Calculated properties

MoTaTe₄ (Amm2) by revTPSS => mean density of states in a window of roughly ±0.2 eV centred on E_F 0.584 states/eV per atom
PdNiPt₂Zr₄ (Pm), -0.8% (001) biaxial strain by r2SCAN-L => mean density of states in a window of roughly ±0.2 eV centred on E_F 0.776 states/eV per atom